We ran r2SCAN+SOC on Al1 Pt2 Y1 [No. 194] and found that its theoretical energy gap is 0.00 eV.

When a nanosheet of Hf4 Se10 Zr1 (+3% in-plane biaxial strain) is calculated with HISS+SOC, the theoretical smallest valence-to-conduction band gap at the same k-point is 2.391 eV.

We ran DFT (r2SCAN) on Al2 Ta2 Ti1 [No. 127] and found that its average volume per atom is 16.8 A^3/atom.

We ran DFT (PBEsol) on Cu3 O12 Si4 Sr1 [No. 204] (remark: without LO-TO splitting) and found that its ω_max(Γ) is 737 cm⁻¹.

When Au2AgCu2Ga2 [C2/m] is calculated with DFT (PBEsol), the average volume per atom is 14.8 A^3/atom.

When Al1 Ru3 Ti4 [No. 47] is calculated with DFT (PBEsol), the D(E) averaged from about 0.2 eV below to about 0.2 eV above E_F is 0.471 states/eV per atom.

We ran hybrid DFT (HSE06) on Ca6 Cd2 N1 [No. 225] (biaxially strained by -1% in the (111) plane) and found that its theoretical energy gap is 0.00 eV.

When Ni1 Pd5 Si6 [No. 12] is calculated with DFT (PBEsol), the mean distance between the Pd site and its first-shell neighbors is 2.751 Å.

When gold(I) iodide (AuI) [No. 63] is calculated with r2SCAN+D3(BJ) (remark: doubtful: it relaxed to a cell whose proportions differ from the given one's by over 8%), the enthalpy of formation is -0.18 eV per atom. Experiment gives AuI (P42/ncm) a formation enthalpy of 0.2 kcal/mol (298 K).

When zinc tin antimonide (ZnSnSb2) [No. 122] (+1.6% axial strain in the [110] direction) is calculated with DFT (PBEsol), the average volume per atom is 31.2 A^3/atom.

We ran HSE06+D3(BJ) on Se [P42/mnm] (at 4 GPa) and found that its theoretical energy gap is 0.00 eV. In experiments on Se (P3121) at ambient pressure, the band gap is 1.79 eV.

When Al1 Pd4 U1 [No. 216] is calculated with rVV10, the average volume per atom is 17.9 A^3/atom.

When Hg1 Pb2 Sn1 Te4 [No. 10] is calculated with N12, the theoretical energy gap is 0.00 eV.

We ran HSE06+D3(BJ) on S5 Te1 V1 W2 [No. 156] and found that its enthalpy of formation is -0.87 eV per atom.

We ran r2SCAN+D3(BJ) on carbonyl sulfide (COS) [No. 160] and found that its harmonic mean of the directional hole effective masses is 3.583 m_0.

When Lu1 Mg1 Ni2 P2 [No. 164] (lattice fixed to that of MgLaNi2P2) is calculated with DFT (PBEsol), the mean nearest-neighbour distance is 2.467 Å and the mean distance d_avg of the 14 nearest atoms from the Lu site is 2.995 Å.